formula; symmetry; case; functional; remark; result
wurtzite GaN; -; Al_Ga–N_i complex, charge +2, spin 1/2, about C1 symmetry, nucleus: Ga with 4 N at 1.89 to 2.06 Å, 2.84 Å from the atom with the most spin; DD-PBE0 on HSE06 geometries; -; "quadrupole coupling eQVzz/h of ⁶⁹Ga 66.3 MHz; net spin on the atom (in its Voronoi cell) 0.040 electrons"
beta-Ga2O3; -; Al_Ga–O_i complex, charge +1, spin 1/2, on the Ga site with 6 O at a mean 2.00 Å, about C1 symmetry, nucleus: Ga with 6 O at 1.91 to 2.09 Å, 2.91 Å from the atom with the most spin; HSE06 hybrid DFT; -; "quadrupole coupling eQVzz/h of ⁶⁹Ga -13.9 MHz; field-gradient asymmetry η 0.42; net spin on the atom (in its Voronoi cell) -0.002 electrons; net s spin on the atom (in its PAW sphere) -0.001 electrons; net p spin on the atom (in its PAW sphere) -0.002 electrons"
monoclinic InGaZnO4; No. 10; H_i–O_i complex, Ga and Zn ordered in rows, charge 0, spin 1/2, about C1 symmetry, nucleus: Ga with 4 O at 1.82 to 1.86 Å, 1.82 Å from the atom with the most spin; HSE06 hybrid DFT; this charge is never the stable one; "quadrupole coupling eQVzz/h of ⁶⁹Ga -14.9 MHz; field-gradient asymmetry η 0.70; net spin on the atom (in its Voronoi cell) -0.006 electrons; net s spin on the atom (in its PAW sphere) -0.004 electrons; net p spin on the atom (in its PAW sphere) -0.005 electrons; net d spin on the atom (in its PAW sphere) 0.005 electrons"